Computed values

We ran r²SCAN on BaCaPtO<sub>3</sub> [No. 12] and found that its electron density of states mass is 3.4 m_e, its effective density of conduction states at 300 K is 1.6e+20 per cm³, its distance to the next conduction band is 0.07 eV, its hole mass is 2.1 m_e, its hole density of states mass is 4.3 m_e and its effective density of valence states at 300 K is 2.2e+20 per cm³. We ran r²SCAN on wolframite-type NaScW<sub>2</sub>O<sub>8</sub> and found that its field gradient Vzz (Na) is -0.71 ×10²¹ V/m², its field gradient's asymmetry (Na) is 0.08, its quadrupole coupling size (Na) is 1.78 MHz, its highest NQR line (Na) is 0.893 MHz, its field gradient Vzz (Sc) is 2.61 ×10²¹ V/m² and its field gradient's asymmetry (Sc) is 0.80.